{"compound": "missing O atom near the interface of amorphous La2O3 with amorphous HfO2", "system": "0.5 Å into the amorphous La2O3 from interface 1, total charge 0, reaction: the O vacancy + H2 → 2 H on its cations", "method": "HSE", "remark": "one path at one site in one model; the H2 is bound to the site; not checked against measurements", "final-state energy relative to the isolated neutral site and gas-phase H2 [eV]": -2.04}